Calculated properties

| compound | space group | system | method | ionization energy [eV] | experiment |
|---|---|---|---|---|---|
| LaLuO3 | - | (11-20) film, about 8 Å thick (on the ordered crystal's own axes) | HSE06@PBE | 5.47 | - |
| wurtzite AlP(10-10) slab | - | 6.7 Å film | HSE06@PBE | 6.24 | - |
| rock-salt AlN(110) slab | - | 5.7 Å film | SCAN | 4.80 | AlN (P63mc): ionisation energy 9.5 eV (air-exposed epitaxial film, unchanged after sputter and anneal, synchrotron ARUPS) |
| O5Ta2(010) slab | Pmmn, orthorhombic | 19.5 Å film | RPBE | 5.46 | - |
| 2H-Te2W | P63/mmc, hexagonal | nanosheet, 1 layer | r2SCAN | 4.80 | - |
| Al2GaP3(010) slab | Imm2, orthorhombic | 17.4 Å film | WC | 5.55 | - |
| alpha-MgH2 | P42/mnm | (100) surface, 20.1 Å film | PBEsol | 5.99 | - |
| Ga2AlSb3 | C2221 | (110) surface, 11.6 Å film | HSE06@PBE | 4.75 | - |